Br1 H1 K2 O1 (P2₁/m, #11), chlorine replacing oxygen (Cl_O) by r2SCAN with HSE06 band edges => zero-phonon transition energy for hole capture by the q = 0 defect 3.40 eV, lattice reorganization energy λ (h⁺ capture, initial q = 0) 3.26 eV
CaTiO3 (Cmcm), (001) surface, ending in O over Ti2O2, from the bulk band edges by HSE06 => E_vac − E_VBM 7.3 eV